W3S4Se2, sheet, +3% biaxial strain in its plane / PW91 (remark: doubtful) / VBM depth below vacuum: 5.23 eV
TaMoN2 (P-6m2) / PBEsol / DOS within ~0.2 eV of EF: 0.438 states/eV per atom / Fermi velocity averaged over the Fermi surface: 4.916 10⁵ m/s